Calculated properties

CaPbGa2O5 (Cm) was studied in WC, where its average electron effective mass equals 0.34 mₑ.
Within r²SCAN, Cu₂CdSiS₂Se₂ (C2) is found to have an average electron effective mass of 0.16 mₑ.
Within PBEsol, Ca₂TiSnO₆ (Fm3̄m) (remark: doubtful) is found to have an average electron effective mass of 2.07 mₑ.
Sr₃AsCl₃ (Pm3̄m) was studied in PBEsol, where its average electron effective mass equals 0.40 mₑ.
Within revTPSS, Be₃Hg₂ZnTe₆ (P3m1) is found to have an average electron effective mass of 0.10 mₑ.
Zn₂SbBr (I4̄2d) was studied in optPBE-vdW, where its average electron effective mass equals 0.09 mₑ.
SrCa₂Sb₂ (P3̄m1) was studied in r²SCAN, where its average electron effective mass equals 0.60 mₑ.
MnPtBr₆ (R3̄) was studied in HSE06 (remark: not the ground state), where its average electron effective mass equals 0.84 mₑ.
Cs₂Li₂SnO₄ (C2/m) was studied in HSE06, where its average electron effective mass equals 0.41 mₑ.
Ba₅MgS₆ (C2/m) was studied in r²SCAN (remark: doubtful), where its average electron effective mass equals 0.48 mₑ.
PbB₂SeS₃ (C2) was studied in LDA (remark: doubtful), where its average electron effective mass equals 0.67 mₑ.
Within LAK, Al₄PN₃ (P4̄3m) is found to have an average electron effective mass of 0.22 mₑ.
Within PBEsol+D3, Ag₂GaBSe₄ (I4̄) is found to have an average electron effective mass of 0.11 mₑ.
Within AM05, KScTi₂O₆ (Imm2) (remark: doubtful) is found to have an average electron effective mass of 1.27 mₑ.
Within WC, Ba₂SrCaTe₄ (I4/mmm) (remark: doubtful) is found to have an average electron effective mass of 0.37 mₑ.
CsIrSe2 (R-3m) was studied in PBEsol, where its average electron effective mass equals 0.29 mₑ.